DFT results

Crystal	Case	Method	Remark	net atomic charge on the attacked Zn (Bader) [e]	QTAIM charge of the leaving O atom [e]	Bader charge of the oxygen from the molecule [e]	AIM charge on the hydrogen atom being transferred [e]
ZnSnO3 in the amorphous state	reaction Zn-O + H2O → Zn-OH + H-O of one molecule with one Zn-O bond, zinc–oxygen bond of 2.06 Å taken as representative, attacked zinc with 5 O neighbours, leaving oxygen bonded to 2 Sn and 2 Zn at 104°, 109° and 110° to the bond, with the molecule nearby before it reacts	r²SCAN+rVV10	a learned potential made the glass; other bonds change too	1.34	-1.27	-1.33	0.64